{"compound": "TaN", "space_group": "P-62m", "system": "Ti impurity, rich limits set by the pure elements or spontaneous vacancies, ignoring other compounds", "method": "optB86b-vdW on r2SCAN geometries", "remark": "the same calculation in r2SCAN missed its lab check; may not be converged with the cell's size; this route is in doubt", "activation energy for Ta-vacancy-mediated diffusion at equilibrium under Ta-rich conditions, referenced to the most stable site [eV]": 6.81, "activation energy for Ta-vacancy-mediated diffusion at equilibrium under N-rich conditions, referenced to the most stable site [eV]": 4.13}
{"compound": "Ta2N", "space_group": "P-31m", "system": "Bi impurity, rich limits set by the pure elements or spontaneous vacancies, ignoring other compounds", "method": "r2SCAN", "remark": "this method missed its lab check; this route is in doubt", "activation energy for Ta-vacancy-mediated diffusion at equilibrium under Ta-rich conditions, referenced to the most stable site [eV]": 5.32, "activation energy for Ta-vacancy-mediated diffusion at equilibrium under N-rich conditions, referenced to the most stable site [eV]": 3.78}
{"compound": "Ta2C", "space_group": "P-3m1", "system": "Pd impurity, rich limits set by the pure elements or spontaneous vacancies, ignoring other compounds", "method": "r2SCAN", "remark": "this method missed its lab check", "activation energy for Ta-vacancy-mediated diffusion at equilibrium under Ta-rich conditions, referenced to the most stable site [eV]": 8.03, "activation energy for Ta-vacancy-mediated diffusion at equilibrium under C-rich conditions, referenced to the most stable site [eV]": 6.93}